Computed values

LiCu2Al [Fm-3m] by r²SCAN -> density 5.39 g/cm³, energy above competing phases -12 meV/atom, cohesive energy 3.45 eV/atom, states at Fermi level 0.27 per eV per atom
Hf8Cu5Pb2 [P42/mnm] by r²SCAN -> density 12.56 g/cm³, energy above competing phases 292 meV/atom, cohesive energy 4.95 eV/atom, states at Fermi level 0.99 per eV per atom
Cs4PtSn9 [P2/c] by r2SCAN+rVV10 -> density 4.80 g/cm³, energy above competing phases 45 meV/atom, cohesive energy 3.22 eV/atom
Mg8O32S7Te [Cmm2] by GGA-PBEsol -> density 3.20 g/cm³, energy above competing phases 34 meV/atom
Mg4Nb2O9 [P-3c1] by r²SCAN -> density 4.39 g/cm³, energy above competing phases -16 meV/atom, cohesive energy 6.02 eV/atom
Mg4Se3Cl2 [Fdd2] by r2SCAN+rVV10 -> density 3.52 g/cm³, energy above competing phases 17 meV/atom, cohesive energy 3.71 eV/atom
Ba8Co5Ge7O28 [P1] by r2SCAN+U -> density 4.99 g/cm³, energy above competing phases 18 meV/atom
Ba4Sb2O [Pcca] by r²SCAN -> density 4.94 g/cm³, energy above competing phases 83 meV/atom, cohesive energy 4.01 eV/atom
C6Co9Fe12Ge2 [Fm-3m] by GGA-PBEsol -> density 8.93 g/cm³, energy above competing phases 2 meV/atom, states at Fermi level 0.86 per eV per atom
Mg2Cr3N5 [Cmc21] by r²SCAN -> density 3.95 g/cm³, energy above competing phases 112 meV/atom, cohesive energy 4.54 eV/atom, states at Fermi level 0.23 per eV per atom
ClGaS4Zn3 [P-4] by r2SCAN+rVV10 -> density 3.82 g/cm³, energy above competing phases 19 meV/atom, cohesive energy 3.41 eV/atom
CsRbCuAs [Pmn21] by r²SCAN -> density 4.10 g/cm³, energy above competing phases 64 meV/atom, cohesive energy 2.41 eV/atom
Ge3Se4S [C2/m] by r2SCAN+rVV10 -> density 4.41 g/cm³, energy above competing phases 129 meV/atom, cohesive energy 3.42 eV/atom, states at Fermi level 0.27 per eV per atom
C5Sn2Zr6 [P-3m1] by r²SCAN -> density 6.90 g/cm³, energy above competing phases 22 meV/atom, cohesive energy 6.94 eV/atom, states at Fermi level 0.18 per eV per atom
WPt [P4/mmm] by GGA-PBEsol -> density 20.85 g/cm³, energy above competing phases 80 meV/atom, states at Fermi level 0.72 per eV per atom
HgOsTa2 [P4/nmm] by r²SCAN -> density 17.58 g/cm³, energy above competing phases 194 meV/atom, cohesive energy 6.21 eV/atom, states at Fermi level 0.51 per eV per atom